Calculated properties

We ran r2SCAN on Cu2BS3 (Cc) and found that its bare Drude plasma energy is 2.25 eV, its smallest principal value of unscreened ħω_p is 1.88 eV, its opaque-surface solar absorptance α_sol is 68 %, its luminous transmittance of a 10 nm thick film is 87 %, its hyperbolic bandwidth is 0.00 eV and its avg. Im ε_inter for λ from 800 to 2500 nm is 10. When ScAgZnAl (F-43m) is calculated with r2SCAN, the cell volume per atom is 17 A^3/atom. When La3RhPd2In2Sn (Amm2, no. 38) is calculated with r2SCAN, the real permittivity ε′ at 633 nm is 0.29 and the imaginary relative permittivity (2nk) at 633 nm is 16. When YAsS4 (P-1, no. 2) is calculated with HSE06, the calculated Eg^dir is 2.44 eV and the bandgap calculated with spin–orbit coupling (SOC) is 2.38 eV. We ran r2SCAN on LaMg2Ga6 (Immm) and found that its closest Ga–Ga contact distance is 2.52 Å, its minimum magnesium–gallium bond distance d_min is 2.68 Å and its minimum lanthanum–gallium bond distance d_min is 3.16 Å. We ran r²SCAN+U+rVV10 on CdI2-type MnI2 and found that its hole eff. mass (ab plane) is 1.3 m_0. When Rb2In2As2O7 (P-3m1, no. 164) is calculated with HSE06, the calculated Eg^dir is 4.31 eV and the bandgap calculated with spin–orbit coupling (SOC) is 4.31 eV. We ran r²SCAN+rVV10 on the rubidium yttrium chloride RbYCl4 (C2/c, no. 15) and found that its enthalpy of formation is -2.6 eV per atom.